1. LaTaO$_{4}$ [P$\bar{4}$m2]: DFT (PBE) (remark: doubtful) hole effective mass (harmonic mean over directions) 6.258 m0
2. ZrBeSi [P6$_{3}$/mmc]: SCAN atomic volume 14.5 Å3/atom